Crystal; Space group; Case; Functional; Result; lab value
GaY5Te4 (01-12) surface; R-3m; -; r²SCAN; adsorption energy of whole NH3 in r2SCAN -1.24 eV; -
antimony(V) oxide; C2/c; non-spin-polarized; r²SCAN; formation energy -1.42 eV per atom; Sb2O5 (C2/c): formation enthalpy = -971.9 kJ/mol (298 K)